First-principles data

Ca3Sr in P63/mmc
functional: PBE+D3
volume: 46.3 Å³ per atom